Simulation summary

- SnPtS4 (P2/m, monoclinic): PBE+D3(BJ) mean distance from the S site to its first shell of neighbours 2.475 Å
- Sr2HfSnO6 (P4/m, tetragonal), (001) biaxial strain, ε = -1%: HSE06@PBE computed smallest direct gap 5.960 eV
- TiPdSi2 (Pmn21, orthorhombic): r2SCAN density of states within about 0.2 eV of the Fermi level 0.381 states/eV per atom
- GaAl2P3 (Cc): PBE density 2.873 g/cm³, mean distance to the nearest neighbour 2.383 Å, lattice constant a 6.744 Å, lattice constant b 11.68 Å, lattice constant c 6.744 Å, β of the conventional cell 109.5 °
- CsLuTi2O6 (P4/mmm, tetragonal): PBE volume 12 Å³/atom
- TiW (Cmmm, orthorhombic), +2% (001) biaxial strain, out-of-plane dimension fixed: PET-OMat-S (machine-learned potential) (remark: without LO-TO splitting) highest zone-center phonon 203 cm-1
- Ba2CaTi3O9 (Amm2, orthorhombic), (001) biaxial strain, ε = +0.75%: PBE volume 13 Å³/atom
- Ga3PAs2 (Pmm2, orthorhombic), (100) biaxial strain, ε = +1%: PBEsol lattice constant a 3.933 Å, lattice constant b 11.97 Å, lattice constant c 5.625 Å, density 4.890 g/cm³, mean distance to the nearest neighbour 2.409 Å, shortest distance from P to its first shell of neighbours 2.382 Å
- ordered Mo0.75W0.25Te2 (Imm2, orthorhombic): rev-vdW-DF2 (remark: doubtful) hole mass (harmonic mean over directions) 1.525 m_e
- AgPt3Au2 (C2, monoclinic), (001) biaxial strain, ε = +0.8%: optB88-vdW density of states within about 0.2 eV of the Fermi level 0.686 states/eV per atom
- beta-GaAlO3: PBEsol hole mass (harmonic mean over directions) 4.165 m_e
- ZrNbC2 (P4/mmm, tetragonal): PET-MAD-S 1.6 (machine-learned potential) elastic constant C44 140.0 GPa, Poisson's ratio (Hill average) 0.222, longitudinal speed of sound in a polycrystal 8.142 km/s, transverse speed of sound in a polycrystal 4.867 km/s, elastic Debye temperature 698.8 K